Q: What does ωB97M-V/SMD//B3LYP-D4 give for the aqueous oxidation of the Si-C bond of Si(OH)2F-CH2SiH3 (a cluster model of SiC or SiCO) by H2O2 with F⁻ (3 further explicit waters, etchant at 1 mol/L, its parts already together, multistep oxidation) (remark: this method missed its lab check; probably too high, as this functional overestimates saddles with a long O-O bond)?
A: The Eel(TS2) − Eel(separated reactants) for C-O bond formation, Si-C and O-O bond cleavage and H transfer is 89.9 kJ mol⁻¹.

Q: What does ωB97M-V/SMD//B3LYP-D4 give for silicon–chlorine bond cleavage by HF in aqueous media on a halogen-etched silicon surface modeled as a Si(SiH3)3–Cl cluster (3 additional explicit water molecules, 1 M etchant, associative mechanism) (remark: this method missed its lab check; no saddle was found, so a constrained structure stands in for it)?
A: The electronic energy of the silicon–chlorine bond cleavage transition state (TS2) referenced to the infinitely separated reactants is -50.5 kJ mol⁻¹.

Task: estimate the ωB97M-V/SMD//B3LYP-D4 result for Si-O bond cleavage in SiF3-OH by H3PO4 in aqueous solution (3 additional explicit water molecules, 1 M etchant, associative mechanism) (remark: this method missed its lab check).
Answer: ΔE(TS2, H transfer) relative to separated reactants -34.7 kJ mol⁻¹ and product complex (PC) electronic energy relative to infinitely separated reactants -24.0 kJ mol⁻¹

Q: What does ωB97M-V/SMD//B3LYP-D4 give for silicon–bromine bond cleavage by H3PO4 in aqueous media on a halogen-etched silicon surface modeled as a Si(SiH3)3–Br cluster (3 additional explicit water molecules, 1 M etchant, associative mechanism) (remark: this method missed its lab check)?
A: The electronic energy of TS2 (Si-Br bond cleavage and H transfer) relative to the separated reactants is -49.4 kJ mol⁻¹.

Task: estimate the ωB97M-V/SMD//B3LYP-D4 result for the aqueous cleavage of the Si-Ge bond of Si(GeH3)3-GeH3 (a cluster model of SiGe) by OH⁻ with N(CH3)4⁺ (3 further explicit waters, etchant at 1 mol/L, its parts already together, associative path) (remark: this method missed its lab check; no saddle was found, so a constrained structure stands in for it).
Answer: electronic energy of the silicon–germanium bond cleavage transition state (TS2) referenced to the infinitely separated reactants -21.5 kJ mol⁻¹

Q: What does ωB97M-V/SMD//B3LYP-D4 give for the aqueous oxidation of the Si-H bond of Si(SiH3)3-H (a cluster model of silicon) by HO2⁻ (4 further explicit waters, etchant at 1 mol/L, multistep oxidation) (remark: this method missed its lab check; probably too high, as this functional overestimates saddles with a long O-O bond)?
A: The second-TS electronic energy referenced to the separated reactants, H-O forms, Si-H breaks and O-O breaks is 49.4 kJ mol⁻¹.